Simulation summary

Q: What does r2SCAN meta-GGA give for YCuAg2 (Cmcm, #63)?
A: The C11 is 123 GPa, the C12 is 73.9 GPa, the C13 is 83.5 GPa, the C22 is 145 GPa, the C23 is 62.2 GPa and the C33 is 139 GPa.

Task: estimate the r2SCAN meta-GGA result for V5W11 (P4/mmm, #123).
Answer: C11 477 GPa, C12 186 GPa, C13 188 GPa, C33 479 GPa, C44 98.8 GPa and C66 99.3 GPa

Q: What does r2SCAN+U give for Na2CoCl4 (Pnma, #62)?
A: The C11 is 25.1 GPa, the C12 is 13.4 GPa, the C13 is 14.3 GPa, the C22 is 26.6 GPa, the C23 is 14.8 GPa and the C33 is 41.0 GPa.

Task: estimate the r2SCAN+rVV10 result for ThSe2Cl2 (C2/m, #12).
Answer: C11 42.7 GPa, C12 26.3 GPa, C13 8.9 GPa, C22 55.4 GPa, C23 9.8 GPa and C33 23.3 GPa